Simulation summary

We ran GLLB-SC on TeSe$_2$ (space group Ama2) and found that its calculated excess of the least direct gap over the band gap in GLLB-SC is 0.28 eV. We ran GLLB-SC on MgCdSe2 (space group Pna21) and found that its calculated excess of the least direct gap over the band gap in GLLB-SC is 0.00 eV. When chalcopyrite lithium indium ditelluride (space group I$\bar{4}$2d) is calculated with GLLB-SC, the calculated excess of the least direct gap over the band gap in GLLB-SC is 0.00 eV. We ran GLLB-SC on Bi2MgO6 (space group P42/mnm) and found that its calculated excess of the least direct gap over the band gap in GLLB-SC is 0.00 eV. We ran GLLB-SC on Zr3Pt4Sb4 (space group P-43m) and found that its calculated excess of the least direct gap over the band gap in GLLB-SC is 0.21 eV. We ran GLLB-SC on Ba$_4$As$_2$Te (space group I$\bar{4}$2d) and found that its calculated excess of the least direct gap over the band gap in GLLB-SC is 0.00 eV.